Task: estimate the r²SCAN result for Ca2SiB2O7 (#113).
Answer: net magnetic moment μ 0.00 μB per atom